ordered HfTe1.5Se2.5 (space group Pm, monoclinic) by PBEsol -> cell volume per atom 26.2 A^3/atom